At the rev-vdW-DF2 level, the band of the bend of OH bonded to two Al (mixed with the rock of CH3 bonded to Al; the 4th highest in wavenumber of 4 such; one mode per cell) at the reacting site after the step O-SiMe3* + AlMe3 → O-AlMe2* + SiMe4 (earlier: SiMe3(NMe2) binds at O-H and loses NMe2 as HNMe2) on hydroxylated α-Al2O3(0001), with 15.3 bridging OH per nm² (1.4 nm² cell) (remark: not checked against measurements; the product may have lower forms; less sure, as it couples to atoms that were held) shows an infrared intensity (per cell, field normal to the surface) of 0.5 km/mol.

According to harmonic transition-state theory on optB88-vdW//rev-vdW-DF2, the reaction Al(CH2CHCH2)I* → Al(CH2CHCH2)* + I* on Al-terminated NiAl(100) (remark: the same calculation in rev-vdW-DF2 missed its lab check on barriers) has a log10 of the forward rate constant in s⁻¹ (200 °C) of 11.6, a log10 of the forward rate constant in s⁻¹ (300 °C) of 11.7, a log10 of the forward rate constant in s⁻¹ (400 °C) of 11.8 and a log10 of the backward rate constant in s⁻¹ (300 °C, per site at unit coverages) of 9.6.

At the r2SCAN+rVV10 level, SiH<sub>2</sub>I<sub>2</sub> on Si(100)(2×1) with a single NH<sub>2</sub> and a single H on each dimer, the NH<sub>2</sub> groups aligned on one side of the row (intact molecule, surface coverage 0.85 nm^-2) (remark: at best metastable, as a reacted form is lower in r2SCAN+rVV10) shows a net Bader charge on the adsorbate of -0.02 e and a vacuum level shift on adsorption of 1.21 eV.

According to RPBE//rev-vdW-DF2, CH<sub>3</sub>CH(CH<sub>3</sub>)OH* → CH<sub>3</sub>CH(CH<sub>3</sub>)O* + H* on Mo(110) precovered with 10.7 F/nm² (A = 1.12 nm²) (remark: the layer has a lower arrangement that the search missed; the barrier may be too high, as the path starts above the reactants' lowest state) has an activation barrier from the adsorbed reactant of 0.94 eV and an energy of the transition state less that on the clean surface, both relative to the gas of 0.14 eV.

At the r2SCAN with semicore states level, an In atom (bonded to 4 O at 2.03 to 2.20 Å) in amorphous In-Ga-Zn oxide (In:Ga:Zn = 4:1:1) (defect-free, quenched sample 6) (remark: such values missed their lab check, which had only other elements; a learned potential made the glass; the sign means little, as η is near 1) shows a quadrupole coupling C_Q of ¹¹⁵In of 321 MHz.

At the r2SCAN on r2SCAN+rVV10 geometries level, a Ni atom (in C5H5Ni; bonded to 5 C, and to O of the surface) of the adsorbed product of the step O-H* + NiCp2 → O-Ni(C5H5)* + CpH on OH-terminated α-cristobalite SiO<sub>2</sub>(101) bearing 4.9 single Si–OH groups per square nanometer (surface concentration Γ = 0.61 nm⁻²) (remark: the product may have lower forms) shows a Bader charge of Ni (ground state) of 0.89 e and a local spin moment of Ni (ground state) of 1.34 μB.

According to HSE06 ΔSCF on r2SCAN+rVV10 geometries, a C atom (bonded to 3 H and Al; one of 2 alike) of intact adsorbed AlMe2Cl on amorphous Si3N4 with 4.3 F and 4.3 NH per nm² (coverage 0.86 per nm²) (remark: its lab check passed, but had no case like this; one small patch, and a learned potential made the glass; the surface is metastable, as it has a lower form) has a core-level C 1s binding energy (from the vacuum level of the adsorbate-free surface, calibrated to one measured line) of 287.74 eV.

At the r2SCAN on HSE06 geometries level, Mg on B's site next to interstitial H in BN (F-43m) (charge +1, spin 1/2, about Cs symmetry, nucleus: N with 3 B at 1.50 to 1.52 Å and 1 Mg at 1.83 Å, 2.99 Å from the atom with the most spin, mean of 2 alike) (remark: probably depends on the cell's size) shows a quadrupole coupling eQVzz/h of ¹⁴N of -2.99 MHz and a net spin on the atom (in its Voronoi cell) of 0.047 electrons.

At the r2SCAN+rVV10 level, the IrO<sub>2</sub>/o-Hf<sub>0.5</sub>Zr<sub>0.5</sub>O<sub>2</sub>/IrO<sub>2</sub> stack in short circuit ((001)-oriented Pca2_1 film, O-terminated (100) electrodes) (8 cation planes thick, ordered alloy, rutile IrO2 strained to fit the film, abrupt single-domain model, polarization counted from cubic fluorite, with 1/2 O added for each outermost cation at its top interface, polarized toward the top interface) (remark: not checked against measurements; an electrode reconstructed; the reference film became distorted at an interface; includes any change in the interface's reconstruction) shows an energy change from the stoichiometric interface (relative to O2 at 0 K, uncorrected) of -0.84 eV per O added.

At the HSE06 hybrid DFT level, gallium vacancy near the heterointerface of pseudomorphic Al<sub>0.5</sub>Ga<sub>0.5</sub>N grown on GaN(0001) (1.6 Å inside GaN from its N-polar (000-1) interface with Al<sub>0.5</sub>Ga<sub>0.5</sub>N (interface 2), bonded to 4 N) (remark: one site in one model; this method missed its lab check) shows a vertical level above valence band of GaN (charge 0 to -1) of 1.82 eV, a relaxation energy after the vertical transition (charge 0 to -1) of 0.48 eV, a vertical level above valence band of GaN (charge -1 to 0) of 0.86 eV, a relaxation energy after the vertical transition (charge -1 to 0) of 0.49 eV and a mass-weighted displacement ΔQ between the charge states (0/-1) of 1.5 amu^½ Å.

At the G0W0@ωB97X-D3(BJ)//ωB97X-D3(BJ) level, gaseous COF2 (name: carbonyl fluoride) (remark: not checked against measurements) shows a binding energy of occupied level 7 (counted from the highest, with levels of like energy grouped) of 20.1 eV, a binding energy of occupied level 8 (counted from the highest, with levels of like energy grouped) of 21.5 eV, a binding energy of occupied level 9 (counted from the highest, with levels of like energy grouped) of 23.6 eV, a binding energy of occupied level 10 (counted from the highest, with levels of like energy grouped) of 34.8 eV and a binding energy of occupied level 11 (counted from the highest, with levels of like energy grouped) of 39.7 eV.

At the r2SCAN meta-GGA level, an N vacancy with added 2 H near the interface of Si3N4 on Si(001) (2.1 Å into the amorphous Si3N4 from interface 1) (remark: one site in one model; shallow levels aren't counted; includes a wider rearrangement of the stack; the defect moves or rebonds away from this site) shows a stable charge across the gap of Si of -1 e.

According to rev-vdW-DF2, the HfSi(210) surface reaction SiCl<sub>2</sub>F* → SiCl<sub>2</sub>* + F* (Si-terminated slab, cell edges b < c < a) (remark: not checked against measurements) has a reaction energy (each species adsorbed separately) of 0.00 eV.

According to r2SCAN on HSE06 geometries, the aluminum vacancy paired with zirconium substituting for aluminum in aluminum nitride (AlN) (charge -1, spin 1/2, about C1 symmetry, nucleus: N with 4 Al at 1.89 to 1.90 Å, 2.89 Å from the atom with the most spin, the lower in isotropic coupling's size of 2 such) has a quadrupole coupling eQVzz/h of ¹⁴N of -0.04 MHz and a net spin on the atom (in its Voronoi cell) of 0.035 electrons.

According to DFT (PBEsol), the band of the O-H stretch of OH bonded to Ga and In (one mode per cell) at the reacting site before the step O-H* + O-HfCl3* → (O)2HfCl2* + HCl (earlier: HfCl4 binds at O-H and loses Cl as HCl) on amorphous InGaZnO<sub>4</sub> surface with 6.9 OH groups per nm² (simulation cell of 1.2 nm²) (remark: such values missed their lab check in r2SCAN+rVV10; one small patch, and a learned potential made the glass) has a harmonic wavenumber of 3679 cm-1.

According to ωB97M-V/SMD//B3LYP-D4, the silicon nitride wet-etch step in which aqueous H<sub>3</sub>O⁺ breaks the Si-N bond of the model cluster Si(NH<sub>2</sub>)<sub>2</sub>(OH)-NH<sub>2</sub> by acid hydrolysis (1 M etchant, 3 more waters treated explicitly, associative channel) (remark: this method missed its lab check) has an electronic energy of the fourth transition state relative to the separated reactants (Si-N breaks) of -120.8 kJ/mol.

At the ωB97M-V/SMD//B3LYP-D4 level, the wet-etch step in which aqueous HF<sub>2</sub>⁻ breaks the Si-O bond of the SiO<sub>2</sub> cluster model Si(OSiH<sub>3</sub>)F<sub>2</sub>-OSiH<sub>3</sub> (1 further explicit water, etchant at 1 mol/L, associative path) (remark: this method missed its lab check; with so few waters the separated reactants lie too high, so the etchant seems too reactive) shows an electronic energy of the product complex relative to the separated reactants of -86.0 kJ/mol.

At the r2SCAN meta-GGA level, germanium at an interstitial site in gallium arsenide (GaAs) (at the energy minimum of the migration path) (remark: this method missed its lab check) shows a lowest principal value of the elastic dipole (positive if it expands the crystal) (charge 0) of 7.8 eV, a middle principal value of the elastic dipole (positive if it expands the crystal) (charge 0) of 10.7 eV and a highest principal value of the elastic dipole (positive if it expands the crystal) (charge 0) of 21.5 eV.

According to rev-vdW-DF2, the reaction Si2H6* → 2 SiH3* on Co/Si-terminated CoSi(100) precovered with 1.3 iPr-amd per nm² (1.56 nm² cell, iPr-amd: N,N'-diisopropylacetamidinate) (remark: the barrier may be too high, as the path starts above the reactants' lowest state) has a Si-Si distance in the transition state (breaking bond) of 3.39 Å, a magnitude of the transition state's imaginary frequency (rigid slab) of 222 cm-1, a net Bader charge on the adsorbate in the transition state of -0.01 e and a zero-point correction to the forward barrier of -0.01 eV.

At the r2SCAN meta-GGA level, an In atom (bonded to 6 O; 3.69 Å from the defect) at interstitial H (charge -1; as a hydroxyl; nearest metals In at 2.4 Å, In at 2.7 Å, In at 2.7 Å, In at 3.0 Å and Ga at 3.2 Å) in non-crystalline In–Ga–Zn oxide with [In]:[Ga]:[Zn] = 3:1:1 (remark: such values missed their lab check, which had only other elements; a learned potential made the glass; the structure isn't a minimum in HSE06; it may ionize in a larger cell; metals trap two of the electrons, and in HSE06 such forms are almost never as stable as charge +1) shows a quadrupole coupling C_Q of ¹¹⁵In of 280 MHz and a field-gradient asymmetry η of 0.55.

At the rev-vdW-DF2 level, Cl elimination from adsorbed SiHCl<sub>3</sub> to adsorbed SiHCl<sub>2</sub> on Si-terminated PtSi(011) (lattice axes b < a < c) carrying 15.8 preadsorbed Si/nm² (A = 1.58 nm²) (remark: this method missed its lab check on clean surfaces' barriers; the surface itself rearranges; the layer rearranges into a lower form than its reference; the layer rearranges into a higher form than its reference, and a lower one may exist; the search may have missed a lower arrangement of the layer; the saddle is mainly another motion than the bond's breaking) shows a reverse activation barrier from the separately adsorbed products of 1.66 eV.

At the HSE06 on r2SCAN+rVV10 geometries level, wurtzite-type GaN with lutetium substituted on 33.3% of the cation sites ((0001) film, biaxial strain ε = 0%, one Ga<sub>32</sub>Lu<sub>16</sub>N<sub>48</sub> quasirandom cell, lowest-lying unconstrained +P to −P path found, 48 f.u.) (remark: not checked against measurements) shows a switching barrier of 63.4 meV per formula unit.

At the ωB97X-D3(BJ) level, the gas-phase silylation MoOCl3 + SiH2Cl2 → MoO(SiHCl2)Cl2 + HCl shows a Mo-Si distance (new bond in the first product) of 2.48 Å, a Mo-Si Mayer bond order (new bond in the first product) of 0.96, a Hirshfeld charge on the Mo in the first product of 0.63 e, a H-Cl distance (new bond in the second product) of 1.28 Å and a H-Cl Mayer bond order (new bond in the second product) of 0.99.

According to r2SCAN molecular dynamics, a recoiling O atom in MgO (Fm-3m) (bonded to 6 Mg, 184-atom cell at 0 K, kicked along [0.63 1 -0.58], 40° from pointing at a bonded neighbour, on a line that passes 0.9 Å from the Mg atom 3.5 Å ahead, one trajectory after a recoil of 81 eV) has a potential energy over the perfect crystal's (at 2.52 fs) of 4.22 eV, a potential energy over the perfect crystal's (at 3.62 fs) of 8.58 eV, a potential energy over the perfect crystal's (at 5.5 fs) of 15.33 eV, a potential energy over the perfect crystal's (at 8.3 fs) of 19.73 eV, a potential energy over the perfect crystal's (at 12.49 fs) of 20.87 eV and a potential energy over the perfect crystal's (at 18.54 fs) of 35.19 eV.